| Compound | System | Theory | Remark | Result |
|---|---|---|---|---|
| C on O's site near the interface of amorphous Al2O3 on β-Ga2O3(-201) | 0.8 Å into the β-Ga2O3 from interface 1 | r2SCAN | one site in one model; one charge is only metastable; includes a wider rearrangement of the stack; the same calculation in HSE06 missed its lab check | ε(+4/+3) above the β-Ga2O3 valence band maximum 3.07 eV |
| loss of one H atom from adsorbed Ir(CH2CHCH2)3 to the Ir(111) surface, leaving Ir(CH2CHCH2)2(CH2CHCH)* and H*, at a NH precoverage of 5.6 per nm² | in-plane cell area 1.61 nm² | harmonic transition-state theory on RPBE//rev-vdW-DF2 | the layer has a lower arrangement that the search missed; the search may have missed a lower arrangement of the layer; may be too fast, as any rise to the separated fragments isn't counted | log10 of the probability of reaction per impinging gas molecule at 300 °C, provided the layer does not block it -18.4 |